DFT results

At the ωB97X-D3(BJ) level, the gas-phase protolysis BBrI2 + HI → BI3 + HBr shows an entropy of activation at 298 K with respect to the free reactants (singlet channel, 1 bar standard state) of -147.2 J/(mol K) and a ΔE_ZPE (singlet TS minus separated reactants) of -3.9 kJ mol⁻¹.
According to r2SCAN, diffusion of Al atoms along the Σ5 (310) symmetric tilt grain boundary ([001] tilt axis) in bcc Mo (remark: this method missed its lab check) has an energy of substitutional Al relative to the lowest-energy Al configuration there of 0.00 eV and an energy of interstitial or interstitialcy Al above the most favourable Al configuration there of 1.68 eV.